Calculated properties

[DFT (r2SCAN)] CuSbTe (space group No. 198): permittivity at 633 nm (ε1) = 0.80, permittivity at 633 nm (ε2) = 23
[r²SCAN+rVV10] chromium tin telluride Cr2SnTe4 (space group No. 227): sizes of spin moments (with spin-orbit coupling, Cr) = 3.38 μB, sizes of spin moments (with spin-orbit coupling, Te) = 0.17 μB, net spin moment (with spin-orbit coupling) = 6.30 μB per formula unit
[r²SCAN+U] copper manganese platinum oxide CuMnPtO6 (space group No. 15): net magnetic moment = 0.00 μB/atom
[r²SCAN+rVV10] C14H8Br2N2O2Re (space group No. 2): mean Bader charge (N) = -1.34 e, mean Bader charge (H) = 0.10 e, mean Bader charge (Re) = 1.53 e, mean Bader charge (C) = 0.27 e, mean Bader charge (O) = -1.21 e, mean Bader charge (Br) = -0.50 e